First-principles data

1. Li6MnV2O6 (space group P-3m1): r2SCAN+U density 3.67 g/cm³, energy above competing phases 91 meV/atom
2. Mg2Be(CN2)3 (space group Pc): r2SCAN+rVV10 density 2.42 g/cm³, energy above competing phases 52 meV/atom, cohesive energy 5.64 eV/atom
3. KSrTiOsO6 (space group F-43m): r2SCAN+U density 6.40 g/cm³, energy above competing phases 10 meV/atom, states at Fermi level 0.09 per eV per atom
4. ZnGa2TiO6 (space group C2/m), spin-restricted: r²SCAN density 5.40 g/cm³, cohesive energy 5.22 eV/atom